Ge₂TeS (P2₁/m) | r2SCAN+SOC (remark: The undoped crystal's own electrons and holes change the coefficient by 10 μV/K or more up to 10¹⁸ per cm³ at 600 K and up to 10¹⁹ at 900 K, and the second set's often at heavier doping and lower temperature too. Those values hang on the gap, and on giving electrons and holes the same relaxation time. r2SCAN usually makes a gap too narrow. HSE06 gives these bands a gap of 0.83 eV) | n_i at 300 K: 1.3e+14 per cm³ | n_i at 600 K: 1.4e+17 per cm³ | n_i at 900 K: 2.5e+18 per cm³
RhAsS (Pca2₁) | r2SCAN+SOC (remark: The undoped crystal's own electrons and holes change the coefficient by 10 μV/K or more up to 10¹⁸ per cm³ at 900 K, and the second set's often at heavier doping and lower temperature too. Those values hang on the gap, and on giving electrons and holes the same relaxation time. r2SCAN usually makes a gap too narrow. HSE06 gives these bands a gap of 1.83 eV) | n_i at 900 K: 1.1e+17 per cm³
Hg₅Se₄S (R3m) | HSE06+SOC | n_i at 300 K: 1.2e+18 per cm³ | n_i at 600 K: 4.3e+18 per cm³ | n_i at 900 K: 9.5e+18 per cm³
Au₄SnP₁₀ (R3m) | r2SCAN+SOC (remark: The undoped crystal's own electrons and holes change the coefficient by 10 μV/K or more up to 10²⁰ per cm³ at 300 K, up to 10²⁰ at 600 K and up to 10²¹ at 900 K, and the second set's often at heavier doping and lower temperature too. Those values, of which some even have their sign reversed, hang on the overlap, and on giving electrons and holes the same relaxation time. r2SCAN can close a real gap. HSE06 gives these bands no gap) | n_i at 300 K: 1e+20 per cm³ | n_i at 600 K: 1.1e+20 per cm³ | n_i at 900 K: 1.3e+20 per cm³
AgRhGeS₄ (Imma) | HSE06+SOC | n_i at 900 K: 1.1e+16 per cm³
Ba₂TeSe₂ (I4/mmm) | HSE06+SOC | n_i at 900 K: 1.1e+15 per cm³
CuInSiTe₄ (I4̄) | r2SCAN+SOC (remark: The undoped crystal's own electrons and holes change the coefficient by 10 μV/K or more up to 10¹⁸ per cm³ at 900 K, and the second set's often at heavier doping and lower temperature too. Those values hang on the gap, and on giving electrons and holes the same relaxation time. r2SCAN usually makes a gap too narrow. HSE06 gives these bands a gap of 1.51 eV) | n_i at 600 K: 1.9e+15 per cm³ | n_i at 900 K: 1.6e+17 per cm³
pyrite iron disulfide (Pa3̄) | r2SCAN+SOC (remark: The undoped crystal's own electrons and holes change the coefficient by 10 μV/K or more up to 10¹⁸ per cm³ at 600 K and up to 10²⁰ at 900 K, and the second set's often at heavier doping and lower temperature too. Those values, of which some even have their sign reversed, hang on the gap, and on giving electrons and holes the same relaxation time. r2SCAN usually makes a gap too narrow; The holes are so heavy that they may hop rather than move in bands, which the calculation assumes) | n_i at 600 K: 6.4e+16 per cm³ | n_i at 900 K: 2.1e+18 per cm³
MgCd₃Te₄ (Amm2) | HSE06+SOC | n_i at 900 K: 6.9e+14 per cm³
InGa₂N₃ (Cmc2₁) | r2SCAN+SOC | n_i at 900 K: 8.1e+15 per cm³
CoAuS₂ (R3̄m) | HSE06+SOC | n_i at 600 K: 8.8e+14 per cm³ | n_i at 900 K: 8.7e+16 per cm³
Cd₂TeSe (R3m) | r2SCAN+SOC (remark: The undoped crystal's own electrons and holes change the coefficient by 10 μV/K or more up to 10¹⁸ per cm³ at 600 K and up to 10¹⁹ at 900 K, and the second set's often at heavier doping and lower temperature too. Those values, of which some even have their sign reversed, hang on the gap, and on giving electrons and holes the same relaxation time. r2SCAN usually makes a gap too narrow. HSE06 gives these bands a gap of 0.77 eV) | n_i at 300 K: 6.4e+14 per cm³ | n_i at 600 K: 1.3e+17 per cm³ | n_i at 900 K: 1.1e+18 per cm³
ThRh₂ (P6₃/mmc) | r2SCAN+SOC (remark: The undoped crystal's own electrons and holes change the coefficient by 10 μV/K or more up to 10²¹ per cm³ at 300 K, up to 10²¹ at 600 K and up to 10²¹ at 900 K, and the second set's often at heavier doping and lower temperature too. Those values, of which some even have their sign reversed, hang on the overlap, and on giving electrons and holes the same relaxation time. HSE06 gives these bands no gap) | n_i at 300 K: 5.7e+20 per cm³ | n_i at 600 K: 6.5e+20 per cm³ | n_i at 900 K: 8.3e+20 per cm³
BaSr₃Si₂ (Pmc2₁) | HSE06+SOC | n_i at 300 K: 1.4e+14 per cm³ | n_i at 600 K: 1.1e+17 per cm³ | n_i at 900 K: 1.8e+18 per cm³
BaAg₂SnSe₂S₂ (C2) | r2SCAN+SOC (remark: The undoped crystal's own electrons and holes change the coefficient by 10 μV/K or more up to 10¹⁸ per cm³ at 900 K, and the second set's often at heavier doping and lower temperature too. Those values hang on the gap, and on giving electrons and holes the same relaxation time. r2SCAN usually makes a gap too narrow. HSE06 gives these bands a gap of 1.14 eV) | n_i at 300 K: 3.6e+13 per cm³ | n_i at 600 K: 4.4e+16 per cm³ | n_i at 900 K: 6.6e+17 per cm³
ErAgSi (P-62m) | r2SCAN+SOC (remark: The undoped crystal's own electrons and holes change the coefficient by 10 μV/K or more up to 10²¹ per cm³ at 300 K, up to 10²¹ at 600 K and up to 10²¹ at 900 K, and the second set's often at heavier doping and lower temperature too. Those values, of which some even have their sign reversed, hang on the overlap, and on giving electrons and holes the same relaxation time. r2SCAN can close a real gap. In the DFT code and without spin-orbit coupling, HSE06 gives these bands no gap) | n_i at 300 K: 2.9e+20 per cm³ | n_i at 600 K: 3.5e+20 per cm³ | n_i at 900 K: 4.4e+20 per cm³
Al2CTe (I-42d) | HSE06+SOC | n_i at 900 K: 2.5e+16 per cm³
HgZn₂Se₃ (Cc) | HSE06+SOC | n_i at 900 K: 5.3e+15 per cm³
Bi₃ScS₆ (R3̄) | HSE06+SOC | n_i at 900 K: 9e+15 per cm³
Ag₃VSeS₃ (R3m) | r2SCAN+SOC (remark: The undoped crystal's own electrons and holes change the coefficient by 10 μV/K or more up to 10¹⁸ per cm³ at 600 K and up to 10¹⁹ at 900 K, and the second set's often at heavier doping and lower temperature too. Those values hang on the gap, and on giving electrons and holes the same relaxation time. r2SCAN usually makes a gap too narrow. HSE06 gives these bands a gap of 1.67 eV) | n_i at 600 K: 2e+17 per cm³ | n_i at 900 K: 5.6e+18 per cm³
In₂SnTe₄ (I4̄) | r2SCAN+SOC (remark: The undoped crystal's own electrons and holes change the coefficient by 10 μV/K or more up to 10¹⁹ per cm³ at 600 K and up to 10¹⁹ at 900 K, and the second set's often at heavier doping and lower temperature too. Those values, of which some even have their sign reversed, hang on the gap, and on giving electrons and holes the same relaxation time. r2SCAN usually makes a gap too narrow. HSE06 gives these bands a gap of 0.66 eV) | n_i at 300 K: 4.5e+15 per cm³ | n_i at 600 K: 8.4e+17 per cm³ | n_i at 900 K: 6.6e+18 per cm³
Be₂GeSiAs₄ (I4̄) | HSE06+SOC | n_i at 600 K: 3e+14 per cm³ | n_i at 900 K: 2.8e+16 per cm³
Hg₂BeTe₃ (Cmc2₁) | HSE06+SOC | n_i at 600 K: 7.6e+14 per cm³ | n_i at 900 K: 3.6e+16 per cm³
CuAs₃O₈ (C2/m) | r2SCAN+SOC (remark: The undoped crystal's own electrons and holes change the coefficient by 10 μV/K or more up to 10²⁰ per cm³ at 300 K, up to 10²¹ at 600 K and up to 10²¹ at 900 K, and the second set's often at heavier doping and lower temperature too. Those values, of which some even have their sign reversed, hang on the gap, and on giving electrons and holes the same relaxation time. r2SCAN usually makes a gap too narrow. HSE06 gives these bands a gap of 0.96 eV; The holes are so heavy that they may hop rather than move in bands, which the calculation assumes) | n_i at 300 K: 1.8e+19 per cm³ | n_i at 600 K: 1.2e+20 per cm³ | n_i at 900 K: 2.6e+20 per cm³
WS₂ (tungsten disulfide) (P6̄m2) | HSE06+SOC | n_i at 900 K: 5.9e+15 per cm³
Ge3Te2Se (C2/m) | HSE06+SOC | n_i at 300 K: 3.2e+15 per cm³ | n_i at 600 K: 4.8e+17 per cm³ | n_i at 900 K: 5.1e+18 per cm³
Ca₄BiNTe (Cmcm) | r2SCAN+SOC (remark: The undoped crystal's own electrons and holes change the coefficient by 10 μV/K or more up to 10¹⁸ per cm³ at 900 K, and the second set's often at heavier doping and lower temperature too. Those values hang on the gap, and on giving electrons and holes the same relaxation time. r2SCAN usually makes a gap too narrow. HSE06 gives these bands a gap of 0.87 eV) | n_i at 300 K: 4.4e+13 per cm³ | n_i at 600 K: 4.7e+16 per cm³ | n_i at 900 K: 6.9e+17 per cm³
chalcopyrite cadmium germanium phosphide (I4̄2d) | HSE06+SOC | n_i at 900 K: 5.8e+14 per cm³
cubic Hf3N4 (I-43d) | HSE06+SOC | n_i at 900 K: 8.3e+14 per cm³
Al₂BiAs (I4̄2d) | r2SCAN+SOC (remark: The undoped crystal's own electrons and holes change the coefficient by 10 μV/K or more up to 10¹⁸ per cm³ at 900 K, and the second set's often at heavier doping and lower temperature too. Those values hang on the gap, and on giving electrons and holes the same relaxation time. r2SCAN usually makes a gap too narrow. HSE06 gives these bands a gap of 1.08 eV) | n_i at 600 K: 2.9e+15 per cm³ | n_i at 900 K: 1.6e+17 per cm³
Sr₄Bi₂O (I4mm) | HSE06+SOC | n_i at 600 K: 3e+15 per cm³ | n_i at 900 K: 1.1e+17 per cm³
monoclinic indium monoselenide (C2/m) | HSE06+SOC | n_i at 900 K: 3.2e+15 per cm³